First-principles data

orthorhombic SbNO [I2₁2₁2₁] by HSE06+BSE -> electron–hole binding energy of the lowest direct excitonic state 0.709 eV, spectral position of the lowest-energy bright exciton 2.208 eV